| crystal | space group | system | method | remark | result |
|---|---|---|---|---|---|
| the reaction CNH2* → NH2* + C* on Si-terminated TiSi(210) (axes b < c < a) | - | - | harmonic transition-state theory on r²SCAN+rVV10//rev-vdW-DF2 | the same calculation in rev-vdW-DF2 missed its lab check on barriers | decadic logarithm of the forward rate coefficient in s⁻¹ at 200 °C -5.2; decadic logarithm of the forward rate coefficient in s⁻¹ at 300 °C -1.9; decadic logarithm of the forward rate coefficient in s⁻¹ at 400 °C 0.4 |
| indium gallium oxide (amorphous, 1 In per 1 Ga) | - | O atom (neighbours Ga at 1.88 Å (which has 5 O), Ga at 1.89 Å (4 O), In at 2.17 Å (5 O)), undefected host, quenched structure no. 1, broadening width 1 eV, energies corrected to reproduce the experimental peak in ZnO | r²SCAN with a full core hole | not checked against measurements; a learned potential made the glass | O K-edge σ_abs at peak 1 of 4 1.11 Mb; O K-edge XAS peak cross-section (peak 2 of 4) 0.80 Mb; absolute height of the 3rd of 4 oxygen K-edge absorption peaks 0.49 Mb; peak absorption cross section σ_peak at the oxygen K edge (4th peak out of 4) 0.44 Mb |
| amorphous In-Ga-Zn oxide (In:Ga:Zn = 3:1:2) | - | In atom (bonded to 5 O; 3.66 Å from the defect) at an O vacancy holding one H (charge -1; as H on metal; the missing O was bonded to 2 In and 1 Ga; nearest metals In at 2.0 Å, In at 2.3 Å, Ga at 2.4 Å, Ga at 3.0 Å and Zn at 3.5 Å) | LAK on r²SCAN geometries | such values missed their lab check, which had only other elements; a learned potential made the glass; metals trap two of the electrons, and in HSE06 such forms are almost never as stable as charge +1 | ¹¹⁵In quadrupole coupling C_Q (eQV_zz/h) -340 MHz |
| the reaction Ni(dmap)* → Ni(CH3N(CH3)CHCH(CH3)O)* + H* on Ni/Si-terminated NiSi(111) | - | dmap: 1-dimethylamino-2-propoxide | RPBE//rev-vdW-DF2 | this method puts whole depositions too far uphill | reaction energy with each species adsorbed separately 0.24 eV |
| (Sc_Al, O_N) defect pair at the 180° domain wall parallel to (112̄0) in hexagonal wurtzite AlN | - | armchair inversion domain wall, net defect charge +1, positions (0.333, 0.667, 0) and (-0.333, 0.333, 0) in the non-polar parent unit cell, 107 Å² of wall per defect pair | r²SCAN+rVV10 | not checked against measurements; uncorrected for its images' field, which can attract the wall | defect-to-DW binding energy (positive means attraction) 0.153 eV; magnitude of the defect energy difference between the two domains 0.000 eV |
| gaseous As(OH)3 | - | name: trihydroxyarsine | ωB97X-D3(BJ) | - | ZPVE 1.131 eV; lowest harmonic vibrational frequency 134 cm⁻¹; highest normal-mode frequency (harmonic) 3883 cm⁻¹ |
| clean Mo(110) surface | - | ethanethiol adsorbed, simulation cell cross-section 1.12 nm² | r²SCAN+rVV10 | - | adsorption-induced change in cell dipole moment, positive with the positive end outward 0.55 e Å; Δφ on adsorption -0.91 eV; ZPE correction to the adsorption energy 0.04 eV; molar entropy of adsorption (harmonic) at 250 °C and 1 bar -174 J/(mol K) |
| wolfram | Im3̄m | shear plane (112), shear direction [1̄1̄1], constant isotropic confining pressure 4 GPa, all other stresses relaxed, stress and strain zeroed after pressurization | RPBE | - | true (Cauchy) shear stress when sheared by 19.2% 17.2 GPa; true (Cauchy) shear stress when sheared by 21% 16.5 GPa |
| the reaction Hf(CH3NCH2)(N(CH3)2)* → Hf(N(CH3)2)* + CH3NCH2* on Hf/N-terminated HfN(100) | - | - | harmonic transition-state theory on RPBE//rev-vdW-DF2 | the program warned about an electronic state; the saddle has no imaginary mode on a rigid slab | decadic logarithm of the forward rate coefficient in s⁻¹ at 200 °C -10.2; decadic logarithm of the forward rate coefficient in s⁻¹ at 300 °C -6.2; decadic logarithm of the forward rate coefficient in s⁻¹ at 400 °C -3.5; log10 of the reverse reaction rate per site in s⁻¹ at unit coverages and 300 °C 5.4 |
| fluorinated m-HfO₂(1̄11), F areal density 18.3 × 10¹⁴ cm⁻² | - | ligand transfer F* + GaCl3 → Cl* + GaFCl2, which hands Cl to a top Hf atom (originally bonded to 5 F and 3 O), 1.31 nm^2 surface supercell | r²SCAN+rVV10 | the starting site has a lower form; the surface is metastable, as it has a lower form | change in zero-point energy on adsorption, before reaction 0.03 eV |
| Al adatom on Al/Y-terminated D019 Al3Y(10-10) | - | bulk-truncated surface, most stable termination | r²SCAN + transition-state theory with r²SCAN vibrations | this method missed its lab check on pure metals' adatoms | log10 of the surface-defect hopping diffusivity in cm²/s at 300 °C, transverse to [001] -23.1; log10 surface mass diffusivity δD [cm³/s], stoichiometric crystal, across [001], 100 °C -45.0; log10 surface mass diffusivity δD [cm³/s], stoichiometric crystal, across [001], 300 °C -32.3; log10 surface mass diffusivity δD [cm³/s], stoichiometric crystal, across [001], 400 °C -28.8 |
| transition state for NH₃ + Si(OCH₃)(OSiH₃)₃ → Si(OH)(OSiH₃)₃ + CH₃NH₂ in the gas phase | - | singlet path; second reactant: a molecular model of a methoxy group; surface modeled: silica | ωB97X-D3(BJ) | - | magnitude of the imaginary vibrational frequency 699 cm⁻¹; total Hirshfeld charge of the reactant 1 fragment 0.24 e |
| amorphous In-Ga-Zn-O (In:Ga:Zn = 1:3:2) | - | O atom (neighbours Ga at 1.83 Å (which has 3 O), Zn at 1.89 Å (4 O), Zn at 2.08 Å (4 O); 2.8 Å from the defect) at an O vacancy holding two H (charge 0; as two H on metals; the missing O was bonded to 2 Ga and 1 Zn; nearest metals Ga at 1.7 Å, Zn at 2.0 Å, Ga at 2.0 Å, Ga at 3.1 Å and In at 3.4 Å) | r²SCAN ΔSCF | not checked against measurements; a learned potential made the glass | O 1s chemical shift in binding energy, referenced to the average of all O sites in the defect-free film -0.26 eV |
| amorphous SiO₂ after drying, with 1.4 free OH/nm² and exposed, strained Si centers | - | O atom (in C4H10O3P; bonded to P, and to Si of the surface) of reacted BuPO3H2 (split into C4H10O3P (on Si) and H (on O)), areal coverage of 0.69 per square nanometer | r²SCAN+rVV10 | one small patch, and a learned potential made the glass; the surface is metastable, as it has a lower form; other products may be lower | oxygen–phosphorus bond length 1.59 Å; O–Si(surf) bond length 1.65 Å; z − z(top heavy atom of the adsorbate-free surface) -0.1 Å |
| gallium zinc oxide (amorphous, 2 Ga per 1 Zn) | - | Ga atom (neighbours O at 1.80, 1.82 and 1.86 Å; nearest metal Zn at 2.97 Å; 1.78 Å from the defect) at an O vacancy (charge +1; the missing O was bonded to 2 Ga and 1 Zn; nearest metals Ga at 1.7 Å, Ga at 1.8 Å, Zn at 2.2 Å, Zn at 3.0 Å and Ga at 3.0 Å) | LAK on r²SCAN geometries | a learned potential made the glass; this form is never the stable one in HSE06 | s contribution to the local spin moment in the PAW sphere 0.019 electrons; spin-up minus spin-down p occupancy of the atom's PAW sphere 0.029 electrons; local d spin magnetization in the PAW sphere 0.013 electrons |
| Al₃Zr₄ | P6/mmm | - | r²SCAN | not checked against measurements | (ħω_p,a)² 10.9 eV²; square of the intraband plasma energy along the c axis 24.8 eV² |
| monoclinic zirconium oxide | - | oxygen–zirconium divacancy (VO–VZr), charge -2, on the O site with 3 Zr at 2.05 to 2.16 Å, atom: Zr with 6 O at 1.93 to 2.27 Å, 2.3 Å from the defect | r²SCAN ΔSCF | such values missed their lab check, which had only other elements | Zr 3d core-level shift relative to the perfect crystal -0.45 eV; initial-state term of ΔEB(Zr 3d) (defective minus perfect crystal) -0.47 eV; core-hole screening component of the zirconium 3d XPS chemical shift vs. the defect-free crystal 0.02 eV |
| reaction WI(g) + e⁻ → W⁺(g) + I⁻(g) + e⁻ | - | - | B2GP-PLYP-D3(BJ)//ωB97X-D3(BJ) | not checked against measurements; includes a large, rough spin-orbit shift | thermochemical reaction threshold ΔE(0 K) 7.72 eV |
| zinc-blende GaAs | F-43m | Cu on Ga's site, charge -2 | HSE06 | - | d_Cu–As (4 nearest As) 2.37 Å; spring constant along the Cu–As axis for each of the 4 nearest As atoms 4.3 eV/Å² |
| gaseous Ni(OH)(Me-amd) | - | name: (N,N'-dimethylacetamidinato)(hydroxo)nickel | PBE0-D3(BJ)//ωB97X-D3(BJ) | the singlet is spin-contaminated, so the true gap may differ much | singlet–triplet electronic energy gap (ES − ET) 0.40 eV |
| clean Si(100)-p(2×2) with buckled dimers | - | Cl atom (in Cl2MoO; bonded to Mo; Cl-Mo 2.23 Å) of reacted MoOCl4 (split into Cl2MoO (on Si) and 2 × Cl (on Si)), areal coverage of 0.85 per square nanometer | PBEsol ΔSCF on r²SCAN+rVV10 geometries | not checked against measurements; other products may be lower; less sure, as electrons probably drifted into a level that the hole pulls down | Cl 2p3/2 binding energy shift relative to Cl bonded to Mo in gas-phase MoOCl₄ -1.84 eV |
| reaction [Ru(H₂PO₄)(H₂O)₅]²⁺ + H₂PO₄⁻ ⇌ [Ru(H₂PO₄)₂(H₂O)₄]⁺ + H₂O in aqueous solution | - | ligand, in any protonation state: phosphate | r²SCAN-D4/SMD//B3LYP-D4 with no outer waters | the same calculation in ωB97M-V/SMD missed its lab check; the method's mean absolute error on like measurements is 8.8 log units | log K for binding at 25 °C 12.4 |
| one F atom on free-standing graphene with a single C vacancy | - | - | rev-vdW-DF2 on r²SCAN+rVV10 geometries | r2SCAN+rVV10 missed the one such barrier measured; only between two bound sites, not for getting free; partly strain, at r2SCAN+rVV10's lattice constant | barrier height for translocation through the sheet starting from where it lands 3.05 eV |
| the gas-phase reaction SnI4 + H2S → SnI3(SH) + HI | - | - | ωB97M(2)//PBE0-D3(BJ) | not checked against measurements | reaction enthalpy change, ΔH_rxn (298 K) 48.5 kJ/mol |